Simulation summary

NH2/H-terminated Si(100)-(2×1) (one of each per dimer, all NH2 on the same side of the dimer row), band of the rock of NH2 bonded to Si (mixed with the rock of CH3 bonded to Si; 2 modes per cell) at the reacting site after the step N-H* + SiMe3(NMe2) → N-SiMe3* + HNMe2, 1.2 nm² cell
functional: r2SCAN+rVV10
remark: the product may have lower forms
position of the band's lowest-lying mode in the harmonic approximation: 856 1/cm
harmonic vibrational frequency of the band's highest mode: 860 1/cm

alpha-cristobalite SiO2 (101) surface carrying 4.9 × 10¹⁴ single silanols/cm², band of the antisymmetric deformation of CH3 bonded to C (4 modes per cell) at the reacting site after the step O-H* + Hf(MeCp)2Me(OMe) → O-Hf(MeCp)2(OMe)* + CH4, 1.6 nm² cell
functional: r2SCAN+rVV10
remark: such values missed their lab check in r2SCAN+rVV10; the product may have lower forms
position of the band's lowest-lying mode in the harmonic approximation: 1462 1/cm
harmonic vibrational frequency of the band's highest mode: 1496 1/cm

β-Si3N4(0001) surface terminated with 6.0 OH and 6.0 NH per nm², band of the torsion of OH bonded to Si (mixed with the bend of NH bonded to two Si; 3 modes per cell), 1.5 nm² cell
functional: r2SCAN+rVV10
remark: such values missed their lab check in r2SCAN+rVV10; less sure, as it couples to atoms that were held
position of the band's lowest-lying mode in the harmonic approximation: 579 1/cm
harmonic vibrational frequency of the band's highest mode: 587 1/cm